Calculated properties

rutile-structured TiO2 with 4 indium substituted for titanium and 2 missing oxygen atoms per 8 formula units (lowest arrangement found, stress-free, space group Imma) was studied in r2SCAN+rVV10 (remark: not checked against measurements; the rutile cell is probably only metastable), where its avg. bond distance for In equals 2.135 angstrom, its smallest nearest-neighbor distance around In equals 2.098 angstrom, its effective coordination number (ECoN) of In equals 5.5, its maximum In displacement from the ideal position equals 0.27 angstrom, its avg. bond distance for Ti equals 1.879 angstrom and its smallest nearest-neighbor distance around Ti equals 1.768 angstrom.